reaction Ru(EtCp)(dmpd)* → Ru(cyclo[C(CHCH3)CHCHCHCH])(dmpd)* + H* on Ru(0001) precovered with 1.3 (EtCp) per nm², 1.59 nm² cell, dmpd: 2,4-dimethylpentadienyl; RPBE//rev-vdW-DF2; transition-state destabilization relative to the clean surface, both energies referenced to the gas (positive = less stable): 0.60 eV
the reaction RhCl(CO)2* → RhCl(CO)* + CO* on Rh(111) precovered with 6.0 Cl per nm², 1.01 nm² cell; optB88-vdW//rev-vdW-DF2 (remark: the same calculation in rev-vdW-DF2 missed its lab check on clean surfaces' barriers); transition-state destabilization relative to the clean surface, both energies referenced to the gas (positive = less stable): 1.35 eV
reaction Ir(MeCp)(chd)* → Ir(cyclo[CH2CHCHCHCHCH])(MeCp)* + H* on Ir(111) precovered with 5.6 NH per nm², 1.61 nm² cell, chd: 1,3-cyclohexadiene; r²SCAN+rVV10//rev-vdW-DF2 (remark: the same calculation in rev-vdW-DF2 missed its lab check on clean surfaces' barriers; the layer has a lower arrangement that the search missed; the search may have missed a lower arrangement of the layer; it binds differently on the clean surface); transition-state destabilization relative to the clean surface, both energies referenced to the gas (positive = less stable): 0.83 eV
surface reaction MoF6(ads) + Si(ads) → MoF5(ads) + SiF(ads) on Mo(110) bearing 10.7 preadsorbed Si per nm², periodic surface cell of 1.12 square nanometres; optB88-vdW//rev-vdW-DF2 (remark: the same calculation in rev-vdW-DF2 missed its lab check on clean surfaces' barriers; the surface itself rearranges; only an estimate, as no saddle converged; the clean surface's value is doubtful; further bonds break past the saddle); transition-state destabilization relative to the clean surface, both energies referenced to the gas (positive = less stable): 1.21 eV
the reaction H2* → 2 H* on Si-terminated tetragonal MoSi2(112) precovered with 12.1 Si per nm², 1.24 nm² cell; rev-vdW-DF2 (remark: this method missed its lab check on clean surfaces' barriers; the surface itself rearranges; the layer rearranges into a lower form than its reference; it binds differently on the clean surface); transition-state destabilization relative to the clean surface, both energies referenced to the gas (positive = less stable): 0.00 eV
reaction AlH(CH3)2* → AlH(CH3)* + CH3* on Al/Ni-terminated NiAl(110) precovered with 8.5 CO per nm², periodic surface cell of 0.94 square nanometres; RPBE//rev-vdW-DF2 (remark: it binds differently on the clean surface); transition-state destabilization relative to the clean surface, both energies referenced to the gas (positive = less stable): 1.85 eV